DFT results

CCSD(T) with measured sublimation enthalpies predicts that the reaction 1/2 [RhCl(PF3)2]2(g) + 1/10 Si2H6(g) → Rh(s) + 2 PF3(g) + 1/5 SiCl2(g) + 3/5 HCl(g) has a ΔH_rxn(298 K) of 0.91 eV. CCSD(T) with measured sublimation enthalpies gives the reaction Ir(C2H4)2(acac)(g) + 47/2 O3(g) → Ir(s) + 9 CO2(g) + 47/2 O2(g) + 15/2 H2O(g) (acac: acetylacetonate) a ΔH_rxn(298 K) of -88.09 eV. CCSD(T) with measured sublimation enthalpies and rev-vdW-DF2's formation energy of the solid gives the reaction RuH2(PF3)4(g) + 18 Al(CH3CH(CH2)CH3)3(g) → RuAl6(s) + 12 Al(CH3CH(CH2)CH3)2F(g) + 8 CH3CH(CH3)CH3(g) + 22 CH3C(CH2)CH3(g) + 2 H2(g) + 4 PH3(g) a ΔH_rxn(298 K) of -2.80 eV. ωB97M(2) with measured sublimation enthalpies predicts that the overall ALD reaction Ru(CH2CHCHCH2)(CO)3(g) + 11 N2O(g) → Ru(s) + 7 CO2(g) + 3 H2(g) + 11 N2(g) (remark: the same calculation in ωB97M-V missed its lab check) has a ΔH_rxn(298 K) of -33.43 eV. ωB97M(2) with measured sublimation enthalpies and rev-vdW-DF2's formation energy of the solid gives the reaction 4 Ir(C2H4)2Cp(g) + 7 SiH2Cl2(g) → Ir4Si5(s) + 4 CpH(g) + 2 SiCl2(g) + 8 C2H4(g) + 10 HCl(g) (remark: the same calculation in ωB97M-V missed its lab check) a ΔH_rxn(298 K) of 7.71 eV. ωB97M-V with measured sublimation enthalpies and rev-vdW-DF2's formation energy of the solid gives the reaction CoH(PF3)4(g) + AlI3(g) → CoAl(s) + 4 PF3(g) + 1/2 H2(g) + 3/2 I2(g) (remark: this method missed its lab check) a ΔH_rxn(298 K) of 2.67 eV. ωB97M-V with measured sublimation enthalpies and rev-vdW-DF2's formation energy of the solid gives the reaction Ni(tmeda)Cl2(g) + 5/4 Si2H6(g) → NiSi2(s) + tmeda(g) + 1/2 SiCl4(g) + 15/4 H2(g) (tmeda: tetramethylethylenediamine) (remark: this method missed its lab check) a ΔH_rxn(298 K) of -2.03 eV. CCSD(T) with measured sublimation enthalpies predicts that the net process consuming one MoCl5(g) and 5/3 (CH3)3CNH2(g) and producing 5/3 CH3C(CH2)CH3(g), 5/6 N2(g) and 5 HCl(g) per atom of solid Mo deposited has a ΔH_rxn(298 K) of 0.84 eV. ωB97M-V with measured sublimation enthalpies and rev-vdW-DF2's formation energy of the solid gives the reaction Co(tmeda)Cl2(g) + 3 SiH2Cl2(g) → CoSi2(s) + tmeda(g) + SiCl2(g) + 6 HCl(g) (tmeda: tetramethylethylenediamine) (remark: this method missed its lab check) a ΔH_rxn(298 K) of 4.27 eV. ωB97M(2) with measured sublimation enthalpies predicts that tungsten deposition via WCl6(g) → W(s) + 3 Cl2(g) (remark: the same calculation in ωB97M-V missed its lab check) has a ΔH_rxn(298 K) of 6.26 eV. CCSD(T) with measured sublimation enthalpies and rev-vdW-DF2's formation energy of the solid gives the reaction of gaseous TiCl4 with 4 SiH3N(CH3)2(g) to give solid TiSi2, 4 CH3NCH2(g), 2 SiCl2(g) and 8 H2(g) a ΔH_rxn(298 K) of 7.37 eV. ωB97M-V with measured sublimation enthalpies and rev-vdW-DF2's formation energy of the solid gives the 1:2:4 reaction of gaseous W(C6H6)2, SiCl4 and H2 yielding one formula unit of solid WSi2 plus 2 C6H6(g) and 8 HCl(g) (remark: this method missed its lab check) a ΔH_rxn(298 K) of 2.28 eV. CCSD(T) with measured sublimation enthalpies and rev-vdW-DF2's formation energy of the solid predicts that the reaction 3 Rh(acac)(CO)2(g) + 8 SiH2I2(g) → Rh3Si4(s) + 4 SiI4(g) + 3 CH3CCH(g) + 3 CH2CO(g) + 6 CO(g) + 13/2 H2(g) + 3 H2O(g) (acac: acetylacetonate) has a ΔH_rxn(298 K) of 3.97 eV. ωB97M-V with measured sublimation enthalpies and rev-vdW-DF2's formation energy of the solid predicts that the reaction 2 Ru(CO)5(g) + 3 SiH3N(CH3)2(g) → Ru2Si3(s) + 3 CH3NCH2(g) + 10 CO(g) + 6 H2(g) (remark: this method missed its lab check) has a ΔH_rxn(298 K) of 3.63 eV. ωB97M-V with measured sublimation enthalpies and rev-vdW-DF2's formation energy of the solid gives the reaction Ti(CH3)2Cp2(g) + 3 Al(CH3)3(g) + 13/2 H2(g) → Al3Ti(s) + 2 CpH(g) + 11 CH4(g) (remark: this method missed its lab check) a ΔH_rxn(298 K) of -6.41 eV. CCSD(T) with measured sublimation enthalpies and rev-vdW-DF2's formation energy of the solid predicts that the reaction Ta(CH3O)5(g) + 4 [AlCl3]2(g) + 7 H2(g) → Al3Ta(s) + 5 Al(CH3O)Cl2(g) + 14 HCl(g) has a ΔH_rxn(298 K) of 18.13 eV. ωB97M(2) with measured sublimation enthalpies and rev-vdW-DF2's formation energy of the solid predicts that the reaction Ti(C6H6)2(g) + 2 Al(CH3)2Cl(g) + 39/2 H2(g) → TiAl(s) + Al(CH3)Cl2(g) + 15 CH4(g) (remark: the same calculation in ωB97M-V missed its lab check) has a ΔH_rxn(298 K) of -13.97 eV. ωB97M(2) with measured sublimation enthalpies and rev-vdW-DF2's formation energy of the solid gives the reaction Mo(C6H6)2(g) + 2 SiCl4(g) + 4 H2(g) → MoSi2(s) + 2 C6H6(g) + 8 HCl(g) (remark: the same calculation in ωB97M-V missed its lab check) a ΔH_rxn(298 K) of 3.20 eV. ωB97M(2) with measured sublimation enthalpies and rev-vdW-DF2's formation energy of the solid predicts that the reaction Nb(CH3O)5(g) + 2 SiH3N(CH3)2(g) → NbSi2(s) + 2 CH3NCH2(g) + 5 CO(g) + 23/2 H2(g) (remark: the same calculation in ωB97M-V missed its lab check) has a ΔH_rxn(298 K) of 8.61 eV. ωB97M-V with measured sublimation enthalpies and rev-vdW-DF2's formation energy of the solid predicts that the reaction 5 Mo(N(CH3)2)4(g) + 3 SiH4(g) → Mo5Si3(s) + 16 HN(CH3)2(g) + 4 CH3NCH2(g) (remark: this method missed its lab check) has a ΔH_rxn(298 K) of -11.42 eV. CCSD(T) with measured sublimation enthalpies and rev-vdW-DF2's formation energy of the solid predicts that the reaction RuH2(PF3)4(g) + 1/2 [AlCl3]2(g) + 1/2 H2(g) → RuAl(s) + 4 PF3(g) + 3 HCl(g) has a ΔH_rxn(298 K) of 4.84 eV. ωB97M(2) with measured sublimation enthalpies and rev-vdW-DF2's formation energy of the solid predicts that the reaction Rh(C2H4)2Cp(g) + 2 AlH(CH3)2(g) → RhAl(s) + AlCp(g) + 1/3 CH2CHCCH(g) + 2 C2H4(g) + H2(g) + 8/3 CH4(g) (remark: the same calculation in ωB97M-V missed its lab check) has a ΔH_rxn(298 K) of -2.11 eV. ωB97M-V with measured sublimation enthalpies and rev-vdW-DF2's formation energy of the solid predicts that the reaction 5 Al(C2H5)3(g) + 2 Ni(CH2CHCH2)2(g) → Ni2Al3(s) + 2 Al(CH2CHCH2)(C2H5)2(g) + 11 C2H4(g) + 3 C2H2(g) + 15/2 H2(g) (remark: this method missed its lab check) has a ΔH_rxn(298 K) of 9.40 eV. ωB97M(2) with measured sublimation enthalpies and rev-vdW-DF2's formation energy of the solid gives the reaction CoH(PF3)4(g) + SiCl4(g) + 3/2 H2(g) → CoSi(s) + 4 PF3(g) + 4 HCl(g) (remark: the same calculation in ωB97M-V missed its lab check) a ΔH_rxn(298 K) of 5.82 eV.